Computed values

[r²SCAN+rVV10] Rb₃AlAs₂ (space group Ibam, orthorhombic): DOS effective mass m_d* of the conduction band = 0.19 m₀, effective conduction band density of states (300 K) = 2e+18 cm^-3, energy separation to the next conduction band = 1.28 eV, hole effective mass = 0.96 m₀, density of states effective mass of holes = 1.4 m₀, effective valence band density of states (300 K) = 4e+19 cm^-3
[r²SCAN+rVV10] CsGdNb₆Cl₁₈ (space group R3, rhombohedral): μ_0M_s = 0.13 T
[DFT (r2SCAN)] CsInSiO₄ (space group Imm2, orthorhombic): occupation n_3p per Si atom = 0.9, normalized first moment of the occupied Si 3p projected density of states about the VBM = -3.68 eV, occupation n_2p per O atom = 5.1, normalized first moment of the occupied O 2p projected density of states about the VBM = -1.93 eV
[DFT (r2SCAN)] Ga₃Sn₅ (space group P4/mmm, tetragonal): spectral width of the indefinite-permittivity range = 0.00 eV, absorptive part ε_2 of the interband dielectric function averaged from 800 to 2500 nm = 43
[hybrid DFT (HSE06)] LiCdWF₈ (space group I4̄, tetragonal): computed energy band gap = 3.20 eV
[hybrid DFT (HSE06)] CdMnGa₄S₈ (space group P4̄, tetragonal): computed energy band gap = 3.36 eV
[DFT (r2SCAN)] scrutinyite (PbO₂): lightness in the CIE L*a*b* color space = 53, a* = 0.00, CIE b* = 0.00, chroma C* = 0.00
[DFT (r2SCAN)] Eu3Ga4Ge6 (space group C2/m): d(log moment)/d(log volume) = 0.01, B = 59.9 GPa
[r²SCAN+U] K₃Mg₂CoF₉ (space group P3̄m1, trigonal): m_h* (ab plane) = 17 m₀
[DFT (r2SCAN)] Cr₃Mn₃Ni₁₆Si₇ (space group R3m, rhombohedral): ħω_p = 1.64 eV, rms Fermi velocity ⟨v_F²⟩^(1/2) = 1.50 ×10⁵ m/s, product of electrical resistivity ρ and carrier mean free path λ = 31.2 ×10⁻¹⁶ Ω m², smallest intraband plasma frequency = 1.62 eV, maximum plasma frequency = 1.64 eV, product of resistivity and electron mean free path along the most favourable axis = 30.8 ×10⁻¹⁶ Ω m²
[DFT (r2SCAN)] Ti₅B₆ (space group Cmmm, orthorhombic): Ti-3d N(E_F) per eV per Ti atom = 0.68, B-2p N(E_F) per eV per B atom = 0.062
[r²SCAN+rVV10] CsAg3Ca4Br12 (space group Im-3): V/N = 30.7 A^3/atom
[DFT (r2SCAN)] Heusler YbNi₂Sn: energy above the convex hull = 124 meV per atom, cohesion energy = 3.97 eV/atom, ρ = 10.42 g/cm^3, formation energy E_f calculated with spin–orbit coupling (SOC) = -0.356 eV/atom
[DFT (r2SCAN)] Mg₂Ag₄Ga₅ (space group Immm, orthorhombic): ρλ product along the least favorable axis = 16.2 ×10⁻¹⁶ Ω m²
[r²SCAN+rVV10 shifted to the HSE06 gap] C₁₀H₁₂Br₂CuN₄O₂ (space group P1̄, triclinic): 589 nm index of refraction with vibration direction approximately normal to (100) = 1.74, refractive index at 589 nm at 42° to the c axis = 1.90, 589 nm refractive index along an indicatrix axis inclined at 40° to b = 2.01
[DFT (r2SCAN)] CoSn₂ (space group C2/m, monoclinic): N(E_F) with SOC = 0.60 per eV per atom